## (110)-oriented SrTiO3/BaTiO3 perovskite superlattice, 2 and 2 cation planes in turn, stress-free, space group Pc
r2SCAN+rVV10 results
remark: not checked against measurements
normalized projection of the VBM onto O atoms: 0.99
Ti contribution to the conduction band minimum: 0.92
O contribution to the conduction band minimum: 0.06

## a (101) superlattice of rutile TiO2 and HfO2, 1 and 1 cation planes in turn, stress-free, space group Pc
r2SCAN+rVV10 results
remark: not checked against measurements
normalized projection of the VBM onto O atoms: 0.99
Ti contribution to the conduction band minimum: 0.87
O contribution to the conduction band minimum: 0.07
Hf contribution to the conduction band minimum: 0.06

## SrHfO3 (perovskite, 8 f.u.) with Sc-for-Hf substitution (×2) and O vacancy (×1), lowest arrangement found, stress-free, space group Pm
r2SCAN+rVV10 results
remark: not checked against measurements
normalized projection of the VBM onto O atoms: 0.94
Sc contribution to the conduction band minimum: 0.34
Sr contribution to the conduction band minimum: 0.31
O contribution to the conduction band minimum: 0.30
Hf contribution to the conduction band minimum: 0.05

## anatase polymorph of TiO2 with 1 O-site vacancy and substitution of 1 Ti by Be per 8 formula units, lowest arrangement found, stress-free, space group P1
r2SCAN+rVV10 results
remark: not checked against measurements
normalized projection of the VBM onto O atoms: 0.93
normalized projection of the VBM onto Ti atoms: 0.07
Ti contribution to the conduction band minimum: 0.97

## rutile TiO2 with 1 Zr for Ti in 8 formula units, (110) film clamped to the lattice of SnO2, space group Cm
r2SCAN+rVV10 results
remark: not checked against measurements; functionals give different space groups; for one orientation of the dopants
normalized projection of the VBM onto O atoms: 1
Ti contribution to the conduction band minimum: 0.92
O contribution to the conduction band minimum: 0.06

## SrTiO3 crystallized in a perovskite lattice, (110) film at -2% biaxial strain, space group Imm2
r2SCAN+rVV10 results
remark: not checked against measurements
normalized projection of the VBM onto O atoms: 0.97
Ti contribution to the conduction band minimum: 0.93

## rutile TiO2 with 1 Al for Ti and 1 F for O in 8 formula units, lowest arrangement found, (110) film clamped to the lattice of MoO2, space group P1
r2SCAN+rVV10 results
remark: not checked against measurements
normalized projection of the VBM onto O atoms: 0.93
normalized projection of the VBM onto Ti atoms: 0.06
Ti contribution to the conduction band minimum: 0.92
O contribution to the conduction band minimum: 0.08

## TiO2 (anatase, 16 f.u. cell, 1 Sn in place of Ti), stress-free, space group P-4m2
r2SCAN+rVV10 results
remark: not checked against measurements
normalized projection of the VBM onto O atoms: 0.97
Ti contribution to the conduction band minimum: 0.97

## TiO2 (anatase, 8 f.u. cell, 1 Hf in place of Ti), (001) film at -2% biaxial strain, space group P-4
r2SCAN+rVV10 results
remark: not checked against measurements
normalized projection of the VBM onto O atoms: 0.97
Ti contribution to the conduction band minimum: 0.98

## coherent rutile TiO2/GeO2 multilayer with periodic (001) stacking, 2 and 1 cation planes in turn, stress-free, space group P21/c
r2SCAN+rVV10 results
remark: not checked against measurements
normalized projection of the VBM onto O atoms: 0.99
Ti contribution to the conduction band minimum: 0.80
Ge contribution to the conduction band minimum: 0.12
O contribution to the conduction band minimum: 0.08

## perovskite CaTiO3:Sn (2 Sn_Ti per 8 f.u.), one quasi-random cell, stress-free, space group P21
r2SCAN+rVV10 results
remark: not checked against measurements
normalized projection of the VBM onto O atoms: 0.95
Ti contribution to the conduction band minimum: 0.95

## perovskite SrTiO3:Zr (1 Zr_Ti per 4 f.u.), (111) film at 0% biaxial strain, space group P1
r2SCAN+rVV10 results
remark: not checked against measurements; for one orientation of the dopants
normalized projection of the VBM onto O atoms: 0.98
Ti contribution to the conduction band minimum: 0.92
O contribution to the conduction band minimum: 0.05

## perovskite CaTiO3 with 1 Y for Ti and 1 F for O in 8 formula units, lowest arrangement found, stress-free, space group P1
r2SCAN+rVV10 results
remark: not checked against measurements
normalized projection of the VBM onto O atoms: 0.90
normalized projection of the VBM onto Y atoms: 0.05
Ti contribution to the conduction band minimum: 0.92
O contribution to the conduction band minimum: 0.05

## Al/Sb co-substituted rutile TiO2 (1 Al and 1 Sb per 8 f.u., each replacing one Ti), lowest arrangement found, stress-free, space group Imm2
r2SCAN+rVV10 results
remark: not checked against measurements
normalized projection of the VBM onto O atoms: 0.98
Ti contribution to the conduction band minimum: 0.79
O contribution to the conduction band minimum: 0.13
Sb contribution to the conduction band minimum: 0.06

## anatase TiO2 with 1 Sn for Ti in 8 formula units, (101) film at 0% biaxial strain, space group P-42m
r2SCAN+rVV10 results
remark: not checked against measurements
normalized projection of the VBM onto O atoms: 0.97
Ti contribution to the conduction band minimum: 0.98

## coherent rutile TiO2/SiO2 multilayer with periodic (100) stacking, 2 and 2 cation planes in turn, stress-free, space group Pmn21
r2SCAN+rVV10 results
remark: not checked against measurements
normalized projection of the VBM onto O atoms: 0.99
Ti contribution to the conduction band minimum: 0.87
O contribution to the conduction band minimum: 0.11

## (111)-oriented SrTiO3/SrSnO3 perovskite superlattice, 2 and 2 cation planes in turn, stress-free, space group Pc
r2SCAN+rVV10 results
remark: not checked against measurements
normalized projection of the VBM onto O atoms: 0.96
Ti contribution to the conduction band minimum: 0.87
O contribution to the conduction band minimum: 0.08

## Be-doped rock-salt MgO (4 Be replacing Mg in 16 formula units), one quasi-random cell, (001) film at -1% biaxial strain, space group P1
r2SCAN+rVV10 results
remark: not checked against measurements
normalized projection of the VBM onto O atoms: 0.97
O contribution to the conduction band minimum: 0.50
Mg contribution to the conduction band minimum: 0.33
Be contribution to the conduction band minimum: 0.17

## NaTaO3 crystallized in a perovskite lattice, (001) film at -1% biaxial strain, space group Pnma
r2SCAN+rVV10 results
remark: not checked against measurements
normalized projection of the VBM onto O atoms: 0.98
Ta contribution to the conduction band minimum: 0.95
O contribution to the conduction band minimum: 0.05

## (Y, H) co-doped anatase TiO2 (1 Y_Ti + 1 H_i in 16 f.u.), lowest arrangement found, stress-free, space group Pm
r2SCAN+rVV10 results
remark: not checked against measurements
normalized projection of the VBM onto O atoms: 0.96
Ti contribution to the conduction band minimum: 0.97

## perovskite-phase BaTiO3 with Ga occupying 1 of the Ti sites and F occupying 1 of the O sites in 8 formula units, lowest arrangement found, stress-free, space group Cm
r2SCAN+rVV10 results
remark: not checked against measurements
normalized projection of the VBM onto O atoms: 0.99
Ti contribution to the conduction band minimum: 0.92
O contribution to the conduction band minimum: 0.06

## Ruddlesden-Popper Sr3Ti2O7, (001) film at +2% biaxial strain, space group Fmm2
r2SCAN+rVV10 results
remark: not checked against measurements; functionals give different space groups
normalized projection of the VBM onto O atoms: 0.98
Ti contribution to the conduction band minimum: 0.91
O contribution to the conduction band minimum: 0.06

## Be-doped rock-salt MgO (2 Be replacing Mg in 16 formula units), one quasi-random cell, (001) film at -1% biaxial strain, space group P1
r2SCAN+rVV10 results
remark: not checked against measurements
normalized projection of the VBM onto O atoms: 0.97
O contribution to the conduction band minimum: 0.50
Mg contribution to the conduction band minimum: 0.39
Be contribution to the conduction band minimum: 0.11

## anatase-type TiO2 with Ti-site co-doping by 1 Sc and 1 Ta per 16 formula units, lowest arrangement found, stress-free, space group Pmm2
r2SCAN+rVV10 results
remark: not checked against measurements
normalized projection of the VBM onto O atoms: 0.97
Ti contribution to the conduction band minimum: 0.97